Relaxed structures from a DFT study of these cases:
- an O vacancy with added 2 H near the interface of amorphous La2O3 on amorphous SiO2
- an O vacancy near the interface of amorphous La2O3 on amorphous SiO2

They can include metastable forms and reference structures, such as a clean host or a free molecule. Learned potentials proposed many of the starting structures, and made any amorphous part.

A periodic cell (H2La36O123Si35, charge +4), relaxed in r2SCAN:
196
Lattice="11 0 0 0 11 0 0 0 26.0342" pbc="T T T"
La 4.763 10.577 -0.002
O 5.769 8.258 0.228
O 4.724 5.877 0.315
O 0.839 8.184 0.329
La 1.25 0.939 0.373
O 7.344 0.021 0.594
La 8.62 3.074 0.708
O 2.695 3.418 0.741
O 9.903 0.564 0.815
La 10.297 6.38 0.82
O 0.089 3.487 0.869
O 2.872 10.505 1.087
La 2.72 7.108 1.382
O 5.953 3.234 1.494
O 8.592 5.054 2.196
La 7.188 9.072 2.236
O 5.258 10.644 2.396
O 0.799 6.128 2.571
La 6.11 5.321 2.682
O 8.532 2.182 2.836
O 9.475 8.586 2.782
O 1.256 1.237 2.923
La 2.154 3.933 3.104
La 9.986 0.159 3.244
O 3.794 5.664 3.169
O 2.477 8.375 3.318
La 6.379 1.489 3.354
La 2.965 10.627 3.428
O 6.224 7.588 3.779
La 9.203 3.992 4.249
La 0.152 7.716 4.198
O 7.823 10.508 4.185
O 6.713 3.928 4.454
O 3.281 2.684 4.782
O 0.6 4.079 4.931
O 0.51 10.13 4.881
O 9.935 1.814 5.023
La 3.954 7.454 5.006
La 1.125 1.78 5.583
O 6.049 1.276 5.738
La 7.533 8.434 5.651
O 3.389 10.009 5.815
O 9.21 6.865 5.912
La 5.109 3.44 6.125
O 1.641 7.487 6.194
La 8.302 1.018 6.426
O 3.936 5.573 6.45
O 5.475 8.115 6.765
La 1.615 5.171 6.878
La 1.405 9.679 6.978
O 7.665 10.066 7.488
La 4.997 10.463 7.496
O 1.471 2.8 7.629
O 8.545 3.149 7.577
O 10.521 0.412 7.755
La 8.724 5.892 8.108
O 6.412 5.048 8.205
O 5.074 2.095 8.338
O 10.952 5.268 8.533
La 4.744 6.522 8.54
O 2.828 10.805 8.565
La 10.408 2.717 8.968
O 2.882 5.046 9.046
La 9.364 9.982 9.23
La 3.003 2.361 9.277
La 6.943 3.097 9.357
O 8.243 7.707 9.562
O 4.904 8.943 9.655
O 8.67 1.364 10.054
O 8.8 4.472 10.169
O 0.365 8.885 10.314
La 1.183 5.677 10.473
La 2.645 9.472 10.584
O 1.116 3.25 10.725
La 6.715 8.447 11.027
O 3.039 7.09 11.183
O 2.875 0.864 11.337
O 6.111 6.208 11.468
O 8.62 9.937 11.5
H 3.817 0.776 11.556
O 4.118 3.406 11.705
O 6.758 3.161 11.976
La 8.267 5.26 12.125
O 5.498 0.904 12.235
La 8.494 1.13 12.294
Si 5.325 2.622 12.397
La 4.193 5.938 12.611
La 10.382 8.773 12.582
La 1.795 2.555 12.717
O 10.641 6.234 12.677
O 10.934 1.169 12.82
O 1.754 9.509 12.922
O 1.881 4.958 13.081
O 9.138 3.332 13.239
O 8.149 7.673 13.203
Si 0.6 5.624 13.84
Si 5.132 0.728 13.875
O 4.891 2.358 14.003
O 5.723 7.786 14.05
O 3.826 10.848 14.075
Si 2.363 10.103 14.27
O 9.814 10.4 14.257
Si 10.808 0.634 14.377
O 6.497 0.216 14.561
Si 7.334 7.741 14.576
H 5.101 8.113 14.714
Si 9.651 3.414 14.756
O 10.886 4.497 14.777
O 1.083 6.86 14.811
O 1.358 0.266 14.864
O 10.243 1.953 15.204
O 3.646 6.324 15.3
O 2.744 8.862 15.258
O 7.645 6.407 15.438
O 7.538 9.019 15.535
O 8.385 3.918 15.663
Si 2.361 7.346 15.672
O 5.766 4.762 16.014
Si 6.95 10.456 15.967
Si 7.379 5.044 16.281
Si 4.347 5.378 16.511
O 7.995 0.354 16.777
O 5.571 10.284 16.79
O 3.22 4.275 16.855
O 2.209 7.304 17.272
O 1.027 2.937 17.678
O 4.596 6.391 17.745
O 7.685 5.162 17.864
Si 8.39 1.169 18.126
Si 2.44 3.586 18.115
O 9.992 1.369 18.168
O 7.65 2.608 18.183
Si 3.459 7.421 18.331
O 4.019 8.914 18.36
Si 5.257 9.928 18.353
O 3.445 2.44 18.633
Si 10.845 2.619 18.753
O 9.832 3.885 18.895
Si 8.212 3.98 18.862
O 6.608 9.242 18.959
O 4.855 0.27 19.15
O 2.012 4.672 19.245
O 7.921 0.413 19.46
Si 3.796 1.327 19.75
O 3.02 6.99 19.796
Si 7.602 9.951 20.038
O 2.465 0.538 20.229
O 0.49 2.267 20.203
O 9.022 9.229 20.329
O 7.655 4.158 20.365
Si 2.553 5.592 20.46
Si 1.142 1.033 21.04
O 4.446 2.147 20.997
O 3.833 4.796 21.027
O 0.025 10.882 21.135
O 0.366 8.294 21.212
Si 10.272 9.474 21.355
O 6.69 10.099 21.362
O 1.519 5.999 21.648
Si 4.416 3.537 21.819
Si 7.46 3.914 21.945
Si 1.358 7.523 22.232
O 5.883 3.926 22.333
O 2.891 8.118 22.285
O 8.022 2.463 22.449
O 1.671 1.529 22.494
O 8.127 5.126 22.776
O 9.619 9.468 22.834
Si 6.287 10.091 22.894
O 3.529 3.342 23.178
O 4.758 9.682 23.259
O 6.403 0.574 23.538
Si 3.844 8.36 23.544
Si 2.454 2.215 23.72
O 0.827 7.766 23.745
O 7.19 9.017 23.692
Si 7.54 1.723 23.816
O 4.804 7.13 23.964
Si 8.766 8.766 23.982
O 9.034 7.192 24.153
Si 8.306 5.736 24.254
O 8.787 0.966 24.554
O 1.327 3.023 24.61
O 3.326 1.357 24.788
O 0.886 10.343 24.765
O 6.935 2.769 24.868
O 2.984 8.695 24.903
Si 1.272 8.825 24.948
O 6.876 5.999 25.021
O 9.204 4.884 25.253
Si 5.569 6.901 25.4
O 9.073 9.415 25.441
La 4.841 3.592 25.595
O 1.404 5.553 25.845
Si 8.772 10.967 25.869
Si 1.344 3.97 25.986

A periodic cell (H2La36O123Si35, charge +4), relaxed in r2SCAN:
196
Lattice="11 0 0 0 11 0 0 0 26.0342" pbc="T T T"
La 4.845 10.526 0.011
La 1.289 0.92 0.341
O 4.71 5.846 0.312
O 0.883 8.204 0.341
O 5.8 8.207 0.272
O 7.383 10.912 0.602
La 8.68 3.035 0.725
O 2.703 3.488 0.659
O 9.94 0.51 0.802
La 10.22 6.491 0.801
O 0.116 3.378 0.878
O 2.938 10.509 1.055
La 2.704 7.016 1.347
O 5.866 3.222 1.508
O 8.59 5.007 2.147
La 7.214 9.034 2.374
O 5.298 10.619 2.421
O 0.793 6.088 2.513
O 9.508 8.374 2.547
La 6.141 5.329 2.684
O 8.479 2.091 2.85
O 1.309 1.21 2.885
La 2.235 3.842 3.034
La 10.039 0.187 3.22
La 6.292 1.59 3.296
O 3.827 5.611 3.262
O 2.558 8.296 3.276
La 3.003 10.558 3.388
O 6.26 7.523 3.881
La 0.168 7.662 4.077
La 9.272 4.107 4.228
O 8.024 10.282 4.342
O 6.698 3.951 4.453
O 3.385 2.594 4.669
O 0.58 10.084 4.791
O 0.73 4.034 4.867
O 10.077 1.816 4.97
La 3.992 7.402 5.016
La 1.247 1.729 5.531
O 9.273 6.234 5.487
O 6.072 1.303 5.65
O 3.427 9.91 5.767
La 7.678 8.299 5.853
La 5.11 3.451 6.148
O 1.593 7.431 6.069
La 8.32 1.01 6.248
La 1.539 5.164 6.72
O 3.837 5.553 6.737
O 5.557 8.079 6.77
La 1.418 9.602 6.896
La 5.063 10.483 7.416
O 8.654 3.057 7.53
O 7.505 10.292 7.513
O 1.679 2.815 7.563
O 10.614 0.279 7.686
La 8.752 5.592 7.812
O 8.719 7.854 8.015
O 6.397 4.878 8.101
O 5.121 1.983 8.255
O 10.994 5.13 8.469
O 2.795 10.75 8.543
La 4.977 6.658 8.596
La 10.573 2.575 8.856
La 9.28 9.85 9.04
La 3.085 2.018 9.311
La 7.017 2.926 9.283
O 4.973 9.069 9.601
O 8.871 1.344 9.983
O 8.639 4.563 10.199
O 3.01 6.433 10.236
La 0.796 5.834 10.481
O 0.302 8.501 10.493
O 1.131 3.342 10.559
La 2.551 9.576 10.653
O 6.093 6.6 11.007
O 2.719 0.798 11.275
O 8.483 9.79 11.322
O 4.073 3.473 11.381
La 6.289 8.811 11.364
O 6.356 2.014 11.674
La 8.023 5.344 12.149
La 8.579 1.11 12.174
La 4.131 5.97 12.225
Si 5.313 3.043 12.326
O 4.05 8.523 12.33
La 1.866 2.549 12.505
La 10.2 8.734 12.592
O 10.492 6.225 12.687
O 5.921 4.404 12.908
O 1.822 5.097 12.933
O 10.953 1.357 12.972
O 1.449 9.593 13.011
O 8.782 3.316 13.251
O 8.022 7.663 13.282
H 3.965 8.695 13.272
O 4.539 2.233 13.642
Si 0.517 5.576 13.78
O 9.526 10.573 14.049
O 5.681 7.492 14.203
Si 4.723 0.806 14.255
O 3.442 10.945 14.328
Si 10.601 0.704 14.43
Si 1.998 10.066 14.419
O 6.173 0.311 14.62
O 10.82 4.344 14.579
Si 9.468 3.409 14.706
Si 7.248 7.701 14.684
O 0.96 6.721 14.879
H 4.993 7.295 14.862
O 0.969 0.097 15.14
O 9.955 1.957 15.271
O 2.535 8.791 15.262
O 3.58 6.318 15.353
O 7.384 9.118 15.45
O 8.355 4.035 15.718
O 7.687 6.541 15.706
Si 2.236 7.262 15.705
Si 6.798 10.494 15.989
O 5.747 4.816 16.104
Si 7.351 5.111 16.391
Si 4.3 5.375 16.56
O 7.873 0.401 16.731
O 3.196 4.242 16.89
O 5.452 10.316 16.853
O 2.108 7.268 17.309
O 0.977 2.939 17.692
O 4.512 6.395 17.796
O 7.632 5.157 17.981
Si 8.332 1.162 18.102
O 9.934 1.35 18.134
Si 2.408 3.54 18.142
O 7.588 2.592 18.206
Si 3.36 7.413 18.361
O 3.928 8.907 18.396
Si 5.185 9.896 18.418
O 3.397 2.35 18.596
Si 10.791 2.584 18.755
O 9.777 3.84 18.948
Si 8.159 3.943 18.922
O 6.549 9.191 18.971
O 4.835 0.233 19.241
O 2.028 4.591 19.316
O 7.888 0.349 19.408
Si 3.753 1.301 19.776
O 2.915 6.98 19.82
Si 7.591 9.896 20.019
O 0.443 2.203 20.191
O 2.436 0.497 20.251
O 9.018 9.174 20.28
O 7.584 4.08 20.42
Si 2.544 5.564 20.502
Si 1.102 0.989 21.048
O 4.385 2.178 20.988
O 3.887 4.852 21.046
O 0.002 10.822 21.125
O 0.36 8.232 21.211
Si 10.258 9.408 21.329
O 6.729 10.062 21.373
O 1.508 5.94 21.698
Si 4.385 3.551 21.836
Si 7.426 3.843 22
Si 1.349 7.479 22.252
O 2.89 8.054 22.296
O 5.851 3.848 22.421
O 1.629 1.507 22.49
O 8.01 2.399 22.484
O 8.103 5.062 22.802
O 9.584 9.403 22.793
Si 6.295 10.048 22.898
O 3.441 3.379 23.152
O 4.76 9.636 23.221
Si 3.857 8.317 23.541
O 6.391 0.526 23.559
Si 2.414 2.215 23.705
O 7.186 8.986 23.724
O 0.817 7.757 23.757
Si 7.548 1.652 23.854
O 4.835 7.106 23.976
Si 8.767 8.713 23.973
O 9.02 7.137 24.136
Si 8.303 5.679 24.272
O 8.799 0.874 24.551
O 1.27 2.995 24.592
O 0.922 10.334 24.732
O 3.327 1.38 24.755
O 6.965 2.692 24.923
O 3.005 8.658 24.899
Si 1.299 8.819 24.946
O 6.876 5.942 25.05
O 9.217 4.848 25.267
Si 5.582 6.87 25.423
O 9.141 9.346 25.419
La 4.851 3.574 25.548
O 1.288 5.546 25.802
Si 8.808 10.884 25.875
Si 1.294 3.966 25.952

A periodic cell (H2La36O123Si35, charge +4), relaxed in r2SCAN:
196
Lattice="11 0 0 0 11 0 0 0 26.0342" pbc="T T T"
O 4.659 5.887 0.298
O 0.874 8.131 0.275
O 5.779 8.219 0.265
La 1.341 0.76 0.395
O 7.401 10.924 0.517
La 8.671 2.98 0.724
O 2.787 3.209 0.679
La 10.48 6.196 0.679
O 9.95 0.518 0.788
O 0.159 3.471 0.887
O 3.008 10.264 1.08
La 2.817 7.336 1.377
O 6.07 3.374 1.502
O 8.786 5.067 2.111
La 7.28 9.174 2.41
O 5.368 10.786 2.392
O 0.99 6.199 2.49
La 6.401 5.459 2.678
O 9.533 8.727 2.825
O 1.351 0.984 2.889
O 8.561 2.124 2.871
La 2.541 4.074 2.978
O 4.063 5.806 3.198
La 10.071 0.173 3.287
La 6.347 1.706 3.392
O 2.61 8.45 3.42
La 3.188 10.688 3.4
O 6.374 7.67 3.965
La 9.604 4.101 4.167
La 0.191 7.702 4.165
O 3.697 2.617 4.375
O 7.855 10.538 4.369
O 6.931 4.118 4.459
O 1.081 4.082 4.787
O 10.254 1.917 5.022
La 4.034 7.409 5.008
O 0.262 9.983 5.051
La 1.519 1.877 5.472
O 9.934 5.974 5.621
O 6.136 1.47 5.776
La 7.45 8.679 5.979
O 3.086 10.791 6.004
La 5.289 3.692 6.097
O 1.713 7.635 6.193
La 8.437 1.148 6.284
O 3.88 5.604 6.497
La 1.476 5.353 6.81
O 5.319 8.427 6.787
La 1.28 9.77 6.989
O 1.645 2.969 7.547
La 4.944 10.947 7.508
O 8.721 3.13 7.613
O 7.376 10.531 7.619
O 10.521 0.377 7.808
La 8.827 5.705 7.775
O 8.711 8.018 7.856
O 6.429 5.074 7.994
O 5.11 2.33 8.226
O 10.945 5.169 8.629
La 4.839 6.677 8.6
La 10.617 2.575 8.919
O 2.91 0.414 9.146
La 9.198 9.939 9.118
O 2.869 5.482 9.243
La 3.159 2.832 9.287
La 7.078 3.074 9.307
O 4.643 8.917 9.781
O 8.877 1.428 10.092
O 8.486 4.737 10.215
La 1.046 5.819 10.512
O 0.252 8.884 10.462
La 2.678 9.785 10.698
O 1.167 3.32 10.769
O 5.894 6.505 11.199
O 8.342 9.791 11.352
O 6.339 2.127 11.576
O 3.952 3.492 11.624
La 6.174 8.762 11.556
O 2.754 7.448 11.736
La 8.46 1.088 12.228
La 7.973 5.351 12.219
Si 5.258 2.948 12.438
O 4.592 10.483 12.373
H 2.294 7.893 12.469
La 10.201 8.768 12.535
O 10.539 6.264 12.71
La 1.832 2.786 12.803
La 4.308 5.965 12.854
O 0.086 1.334 12.959
O 5.913 4.235 13.146
O 1.712 9.704 13.084
O 8.814 3.286 13.197
O 1.827 5.08 13.15
O 8.086 7.672 13.236
O 4.476 1.907 13.52
Si 4.805 0.327 13.689
Si 0.46 5.61 13.868
O 5.616 7.721 13.874
O 9.614 10.545 14.015
Si 10.661 0.694 14.404
O 6.231 0.143 14.457
Si 7.099 7.714 14.534
O 10.772 4.322 14.592
Si 2.058 10.048 14.59
Si 9.423 3.374 14.683
O 3.626 10.809 14.835
O 0.857 6.715 15.008
O 1.018 0.144 15.182
O 9.94 1.923 15.218
O 3.473 6.26 15.409
O 7.443 6.421 15.461
O 2.367 8.758 15.484
O 7.366 9.013 15.484
O 8.273 3.97 15.655
H 4.099 10.54 15.702
Si 2.155 7.197 15.838
Si 6.743 10.431 15.871
O 5.634 4.689 16.087
Si 7.236 5.05 16.29
Si 4.229 5.307 16.579
O 7.735 0.353 16.721
O 5.329 10.237 16.715
O 3.105 4.188 16.89
O 2.073 7.138 17.441
O 0.928 2.853 17.684
O 4.505 6.291 17.826
O 7.591 5.136 17.873
Si 8.235 1.13 18.069
O 9.844 1.307 18.085
O 7.514 2.573 18.178
Si 2.337 3.494 18.15
Si 5.149 9.84 18.325
Si 3.376 7.309 18.422
O 3.921 8.815 18.383
O 3.356 2.352 18.649
Si 10.72 2.519 18.727
O 6.55 9.189 18.832
O 9.726 3.798 18.887
Si 8.107 3.937 18.851
O 4.777 0.182 19.124
O 1.929 4.572 19.293
O 7.827 0.339 19.407
Si 3.722 1.231 19.752
O 3.001 6.873 19.898
Si 7.565 9.849 19.943
O 2.39 0.435 20.2
O 0.372 2.134 20.166
O 9.005 9.142 20.193
O 7.566 4.114 20.363
Si 2.499 5.463 20.517
Si 1.067 0.931 21.018
O 4.398 2.016 21.004
O 3.767 4.644 21.067
O 10.971 10.763 21.111
O 0.347 8.181 21.151
Si 10.228 9.345 21.27
O 6.687 9.902 21.296
O 1.469 5.888 21.697
Si 4.373 3.392 21.852
Si 7.41 3.862 21.945
Si 1.331 7.439 22.207
O 2.868 8.028 22.266
O 5.838 3.799 22.358
O 1.63 1.44 22.452
O 8.039 2.445 22.454
O 9.541 9.303 22.726
O 8.021 5.109 22.765
Si 6.302 9.993 22.835
O 3.514 3.183 23.221
O 4.758 9.621 23.182
O 6.457 0.492 23.427
Si 3.851 8.301 23.497
Si 2.438 2.033 23.72
O 0.78 7.707 23.708
O 7.174 8.953 23.714
Si 7.567 1.645 23.793
O 4.852 7.111 23.944
Si 8.756 8.676 23.962
O 8.997 7.102 24.193
Si 8.259 5.65 24.263
O 8.833 0.904 24.508
O 1.317 2.821 24.635
O 3.31 1.124 24.738
O 0.893 10.285 24.71
O 2.979 8.623 24.842
O 6.918 2.624 24.887
Si 1.277 8.768 24.883
O 6.841 5.902 25.073
O 9.181 4.746 25.187
Si 5.561 6.879 25.412
O 9.169 9.365 25.365
La 4.919 3.645 25.583
O 1.57 5.396 25.776
Si 8.843 10.898 25.822
Si 1.434 3.82 25.967
La 4.901 10.542 25.989

A periodic cell (H2La36O123Si35, charge +4), relaxed in r2SCAN:
196
Lattice="11 0 0 0 11 0 0 0 26.0342" pbc="T T T"
O 5.718 8.255 0.198
La 1.208 0.939 0.347
O 4.678 5.872 0.277
O 0.811 8.183 0.29
O 7.313 10.955 0.582
La 8.57 3.053 0.66
O 2.632 3.472 0.74
O 9.874 0.489 0.799
O 0.021 3.415 0.844
La 10.193 6.446 0.818
O 2.853 10.519 1.058
La 2.649 7.038 1.357
O 5.887 3.205 1.487
O 8.52 5.025 2.181
La 7.128 9.019 2.282
O 5.227 10.61 2.402
O 0.73 6.095 2.551
La 6.056 5.274 2.68
O 9.45 8.441 2.68
O 8.501 2.143 2.796
O 1.227 1.212 2.935
La 2.13 3.888 3.127
La 9.952 0.117 3.215
O 3.751 5.616 3.191
La 6.358 1.452 3.341
O 2.434 8.303 3.317
La 2.924 10.562 3.391
O 6.159 7.538 3.861
La 9.171 3.955 4.2
La 0.131 7.672 4.179
O 7.812 10.43 4.155
O 6.693 3.867 4.446
O 3.235 2.664 4.839
O 0.466 10.058 4.856
O 9.91 1.777 4.989
O 0.566 4.062 4.956
La 3.892 7.389 5.069
La 1.096 1.716 5.569
O 6.02 1.196 5.742
La 7.45 8.321 5.76
O 3.343 9.99 5.776
O 9.082 6.761 6.054
La 5.122 3.416 6.168
O 1.579 7.402 6.199
La 8.333 0.959 6.435
O 3.869 5.495 6.501
La 1.556 5.074 6.908
O 5.362 8.066 6.949
La 1.368 9.612 6.986
La 4.996 10.56 7.347
O 7.601 10.029 7.46
O 10.498 0.242 7.729
O 1.365 2.696 7.653
O 8.523 3.006 7.667
O 6.354 4.817 8.168
La 8.672 5.767 8.242
O 5.017 1.971 8.305
O 2.834 10.672 8.581
O 10.949 5.178 8.669
La 4.745 6.299 8.661
La 10.355 2.656 9.064
O 2.982 4.74 9.093
La 9.281 9.883 9.234
La 2.94 2.238 9.262
La 6.857 2.903 9.473
O 8.258 7.667 9.568
O 8.624 1.194 10.025
O 5.275 9.832 10.199
O 8.658 4.238 10.293
O 0.41 8.859 10.424
H 5.405 10.764 10.423
La 1.366 5.63 10.511
La 2.72 9.477 10.665
O 1.136 3.147 10.799
O 3.303 7.134 10.785
O 6.146 6.1 11.129
La 6.838 8.303 11.304
O 3.05 0.918 11.411
O 8.712 9.821 11.59
H 3.947 1.01 11.765
O 6.229 1.936 11.952
La 8.421 1.01 12.282
La 8.248 5.186 12.263
La 10.554 8.742 12.541
O 4.031 3.317 12.616
O 10.754 6.253 12.563
La 4.486 5.843 12.731
La 1.808 2.538 12.804
O 10.888 0.732 12.925
O 1.955 9.503 12.949
O 1.957 5.008 12.995
Si 5.507 2.836 13.117
O 9.16 3.142 13.229
O 8.429 7.588 13.206
O 6.305 4.235 13.303
O 5.949 7.594 13.722
Si 0.673 5.643 13.754
O 3.942 10.856 14.267
Si 2.507 10.044 14.354
Si 10.822 0.564 14.525
O 5.331 1.978 14.54
Si 7.385 7.587 14.468
O 6.843 10.956 14.49
O 10.903 4.491 14.618
Si 9.71 3.37 14.724
O 9.512 10.548 14.722
O 1.136 6.836 14.78
O 1.294 0.007 15
Si 5.304 0.422 15.016
O 10.466 1.994 15.222
O 3.703 6.237 15.269
O 7.708 6.234 15.31
O 2.819 8.782 15.298
O 7.734 8.79 15.537
Si 8.04 10.363 15.485
O 8.476 3.813 15.676
Si 2.441 7.266 15.65
O 5.8 4.649 16.08
Si 7.413 4.942 16.229
Si 4.41 5.345 16.51
O 5.27 10.899 16.561
O 8.113 0.215 16.84
O 3.243 4.28 16.85
O 2.279 7.231 17.252
O 0.982 3.068 17.686
O 4.687 6.401 17.705
O 7.723 5.139 17.811
O 4.106 8.989 18.041
Si 8.437 1.163 18.131
O 7.673 2.59 18.099
Si 2.419 3.674 18.112
Si 5.195 10.18 18.056
O 10.036 1.395 18.178
Si 3.576 7.483 18.235
O 6.596 9.521 18.607
O 3.348 2.483 18.651
Si 10.842 2.674 18.777
Si 8.178 3.963 18.837
O 9.791 3.892 18.967
O 4.775 0.336 19.096
O 2.059 4.814 19.203
O 7.935 0.508 19.51
Si 3.723 1.363 19.742
O 3.183 7.116 19.743
Si 7.517 9.997 19.879
O 2.421 0.534 20.234
O 0.515 2.324 20.211
O 8.94 9.254 20.193
O 7.549 4.117 20.32
Si 2.637 5.729 20.4
Si 1.096 1.045 21.032
O 4.378 2.183 20.986
O 3.862 4.873 21.011
O 0.306 8.351 21.13
O 10.937 10.928 21.059
Si 10.182 9.51 21.239
O 6.555 9.956 21.187
O 1.557 6.118 21.551
Si 4.371 3.578 21.8
Si 7.414 3.909 21.914
Si 1.32 7.617 22.157
O 2.839 8.241 22.233
O 5.846 3.897 22.348
O 8.031 2.491 22.442
O 1.615 1.506 22.502
O 8.083 5.134 22.724
O 9.535 9.483 22.722
Si 6.257 10.042 22.755
O 3.446 3.389 23.138
O 4.736 9.708 23.226
O 6.459 0.529 23.356
Si 3.794 8.407 23.502
O 7.143 8.962 23.566
Si 2.406 2.238 23.697
O 0.785 7.819 23.679
Si 7.519 1.698 23.765
O 4.72 7.151 23.929
Si 8.719 8.752 23.882
O 9.014 7.184 24.077
Si 8.256 5.745 24.203
O 8.753 0.975 24.563
O 1.278 3.027 24.602
O 3.306 1.403 24.767
O 6.842 2.681 24.84
O 0.831 10.363 24.751
O 6.817 6.026 24.947
O 2.941 8.738 24.865
Si 1.23 8.844 24.912
O 9.118 4.897 25.241
O 9.026 9.398 25.341
Si 5.508 6.908 25.354
La 4.781 3.573 25.566
O 1.272 5.554 25.835
Si 8.735 10.926 25.841
Si 1.26 3.971 25.98
La 4.75 10.563 26.005

A periodic cell (H2La36O123Si35, charge +3, net moment 1 μB), relaxed in r2SCAN:
196
Lattice="11 0 0 0 11 0 0 0 26.0342" pbc="T T T"
La 4.764 10.586 0.009
O 4.701 5.871 0.248
O 5.71 8.271 0.196
La 1.209 0.987 0.344
O 0.834 8.211 0.301
O 7.318 10.961 0.56
La 8.578 3.092 0.717
O 2.633 3.534 0.725
O 9.871 0.526 0.802
O 0.028 3.44 0.817
La 10.175 6.487 0.826
O 2.859 10.604 1.069
La 2.674 6.995 1.316
O 5.902 3.209 1.484
O 8.524 5.029 2.228
La 7.161 9.027 2.285
O 5.231 10.644 2.403
O 0.775 6.095 2.498
O 9.415 8.318 2.52
La 6.056 5.278 2.697
O 8.498 2.175 2.834
O 1.216 1.286 2.895
La 2.106 3.866 3.14
La 9.965 0.247 3.224
O 3.752 5.605 3.172
O 2.476 8.341 3.234
La 6.364 1.468 3.374
La 2.925 10.616 3.404
O 6.168 7.527 3.844
La 0.23 7.777 4.029
O 7.869 10.418 4.126
La 9.136 4.069 4.341
O 6.637 3.869 4.467
O 3.243 2.572 4.81
O 0.537 10.122 4.794
O 9.896 1.83 5.035
O 0.575 4.077 4.968
La 3.884 7.372 5.049
La 1.085 1.728 5.625
O 6.035 1.167 5.749
La 7.454 8.205 5.762
O 3.391 9.887 5.759
O 8.907 6.413 5.998
O 1.503 7.373 5.968
La 5.085 3.398 6.191
La 8.34 0.913 6.456
O 3.81 5.474 6.497
La 1.489 5.167 6.931
O 5.43 7.991 6.892
La 1.421 9.558 6.992
La 5.005 10.509 7.341
O 7.634 9.952 7.429
O 10.515 0.194 7.71
O 1.335 2.741 7.66
O 8.483 2.983 7.678
O 6.275 4.762 8.193
O 5.01 1.915 8.293
La 8.587 5.7 8.274
O 2.817 10.751 8.521
O 10.874 5.134 8.703
La 4.674 6.3 8.674
La 10.336 2.666 9.076
O 3 4.71 9.149
La 2.92 2.201 9.242
La 9.3 9.854 9.252
La 6.813 2.855 9.48
O 8.245 7.659 9.575
O 8.608 1.154 10.008
O 5.242 9.763 10.102
O 8.613 4.174 10.318
H 5.335 10.695 10.342
La 1.373 5.635 10.5
O 0.347 8.914 10.487
La 2.684 9.397 10.596
O 1.115 3.117 10.794
O 3.341 7.083 10.994
O 6.188 6.09 11.169
La 6.82 8.293 11.305
O 3.049 0.873 11.382
O 8.683 9.812 11.617
H 3.944 0.954 11.743
O 6.214 1.895 11.97
La 8.42 1.007 12.264
La 8.237 5.174 12.271
O 4.031 3.291 12.63
O 10.757 6.251 12.568
La 10.542 8.745 12.579
La 4.47 5.84 12.748
La 1.814 2.505 12.775
O 10.874 0.726 12.932
O 1.962 9.498 12.934
O 1.937 4.96 13.027
Si 5.506 2.814 13.128
O 9.165 3.127 13.24
O 8.42 7.574 13.219
O 6.32 4.199 13.318
Si 0.661 5.629 13.762
O 5.939 7.609 13.756
Si 2.512 10.038 14.333
O 3.954 10.84 14.265
Si 10.826 0.568 14.532
Si 7.38 7.584 14.479
O 6.851 10.946 14.503
O 5.333 1.966 14.561
Si 9.702 3.366 14.735
O 10.86 4.519 14.654
O 1.134 6.829 14.784
O 9.526 10.544 14.752
O 1.306 0.012 14.989
Si 5.31 0.408 15.018
O 10.474 1.996 15.235
O 3.7 6.245 15.282
O 7.702 6.229 15.325
O 2.807 8.787 15.301
Si 8.049 10.357 15.495
O 7.749 8.783 15.554
O 8.457 3.791 15.686
Si 2.434 7.271 15.65
O 5.79 4.647 16.094
Si 7.406 4.933 16.23
Si 4.407 5.355 16.517
O 5.272 10.892 16.568
O 8.113 0.212 16.853
O 3.236 4.297 16.866
O 2.275 7.24 17.256
O 0.985 3.073 17.698
O 4.685 6.411 17.713
O 7.72 5.136 17.814
Si 8.439 1.162 18.138
O 7.674 2.587 18.114
Si 2.419 3.684 18.125
O 4.104 8.998 18.055
Si 5.201 10.182 18.061
O 10.038 1.396 18.187
Si 3.571 7.492 18.237
O 6.6 9.52 18.614
O 3.355 2.494 18.655
Si 10.843 2.677 18.784
Si 8.178 3.965 18.84
O 9.792 3.894 18.971
O 4.788 0.345 19.099
O 2.055 4.816 19.225
O 7.94 0.507 19.52
Si 3.738 1.375 19.744
O 3.178 7.127 19.746
Si 7.526 9.994 19.883
O 2.435 0.546 20.234
O 0.518 2.328 20.217
O 8.955 9.255 20.182
O 7.554 4.131 20.323
Si 2.647 5.74 20.412
Si 1.109 1.051 21.034
O 4.397 2.198 20.982
O 3.887 4.89 21
O 0.314 8.35 21.132
O 10.956 10.928 21.05
Si 10.193 9.514 21.235
O 6.572 9.944 21.194
O 1.582 6.133 21.575
Si 4.388 3.594 21.798
Si 7.431 3.928 21.919
Si 1.334 7.637 22.17
O 2.846 8.277 22.233
O 8.059 2.519 22.446
O 5.861 3.911 22.351
O 1.631 1.514 22.5
O 8.099 5.162 22.714
O 9.538 9.502 22.71
Si 6.273 10.069 22.761
O 3.451 3.412 23.122
O 4.749 9.741 23.22
O 6.477 0.566 23.326
Si 3.802 8.447 23.504
O 7.157 8.999 23.587
Si 2.418 2.26 23.693
O 0.797 7.853 23.685
Si 7.542 1.721 23.768
O 4.72 7.182 23.92
Si 8.736 8.776 23.885
O 9.033 7.207 24.06
Si 8.269 5.772 24.197
O 8.772 0.978 24.546
O 1.286 3.049 24.584
O 3.324 1.436 24.762
O 6.865 2.699 24.844
O 0.836 10.392 24.752
O 6.83 6.072 24.918
O 2.952 8.778 24.866
Si 1.241 8.877 24.926
O 9.109 4.921 25.246
Si 5.515 6.931 25.341
O 9.061 9.42 25.337
La 4.795 3.569 25.578
O 1.261 5.588 25.773
Si 8.747 10.947 25.837
Si 1.259 4.011 25.955
